Computed values

r2SCAN gives an In atom (bonded to 5 O; 3.98 Å from the defect) at an O vacancy holding one H (charge +1; as H on metal; the missing O was bonded to 3 In and 1 Zn; nearest metals Zn at 2.0 Å, In at 2.1 Å, In at 2.2 Å, In at 2.8 Å and In at 3.5 Å) in amorphous In-Zn-O with In:Zn = 2:1 (remark: not checked against measurements; a learned potential made the glass; without the cell's charged background, about 0.2 eV higher per unit of positive charge; with the core hole its sign may differ) a ΔEB(In 1s, initial state) with respect to the pristine-film In average of 0.22 eV and an initial-state In 1s core-level binding energy shift relative to the same atom in the defect-free structure of 0.30 eV.